Simulation summary

Q: What does DFT-r2SCAN give for a neutral In-on-As antisite (site 2 of 2) in In6P2As3Sb (space group P-4m2) (24-atom cell) (remark: doubtful: the moment doesn't fit the electron count, so bands are partly filled on this k-mesh)?
A: The calculated gap between the highest occupied and lowest unoccupied levels is 0.000 eV.

Q: What does MS-PBEl give for AuAg4Pd5Mg2 (space group #8)?
A: The D(E) averaged from about 0.4 eV below to about 0.4 eV above E_F is 0.358 states/eV per atom.

Task: estimate the DFT-r2SCAN result for the neutral C vacancy (site 4 of 4) in ZrSi2C3 (space group #25) (48-atom cell, from the pure elements).
Answer: ΔE_f 3.6 eV

Task: estimate the DFT-PBEsol result for a (010)-oriented CaO3 surface (space group #41) (9.1 Å film).
Answer: valence band maximum below the vacuum level 4.9 eV